Calculated properties

Co₂O₃ (space group Pbcn) | r2SCAN+U | computed VBM–CBM gap: 2.29 eV; vs observed: Co2O3 (phase not stated): band gap = 1.8 eV (approximate value)
Sr₆GeO₈ (space group Fm-3m) | hybrid DFT (HSE06) | computed VBM–CBM gap: 3.18 eV
Rb₂Gd₄Ag₄S₉ (space group C2/m) | DFT (r2SCAN) | computed VBM–CBM gap: 1.74 eV
Tl₂Ag₂SnTe₄ (space group Fmm2) | hybrid DFT (HSE06) | computed VBM–CBM gap: 0.91 eV
Ra₂ScAmO₆ (space group Fm-3m) | hybrid DFT (HSE06) | computed VBM–CBM gap: 2.89 eV
PbFeBrCl₄ (space group P-1) | hybrid DFT (HSE06) | computed VBM–CBM gap: 2.69 eV
Sr₃YZn₄ (space group P4/mmm) | DFT (r2SCAN) | computed VBM–CBM gap: 0.00 eV
Hg₂C₂S₃I₄ (space group P2₁/c) | hybrid DFT (HSE06) | computed VBM–CBM gap: 2.54 eV